[r2SCAN with semicore states] amorphous Ga-Zn mixed oxide with a molar Ga-to-Zn ratio of 5:1, O atom (bonded to 3 Ga at 1.85 to 1.97 Å) (the higher in coupling of 2 such), pristine structure from quench run 2 (remark: such values missed their lab check; a learned potential made the glass): ¹⁷O C_Q = 6.04 MHz